Calculated properties

Formula & Space group & Theory & Remark & Energy relative to the P-4m2 order with 22% unlike pairs [meV/atom] \\
\hline
tetragonal Hg$_3$S$_2$Se & I-4m2 & revPBE0 & doubtful: it includes the strain energy of another functional's geometry & 0.629 \\
orthorhombic ordered Ga$_{0.5}$Al$_{0.5}$Sb & Pmm2 & TPSS & doubtful: it includes the strain energy of another functional's geometry & 1.028 \\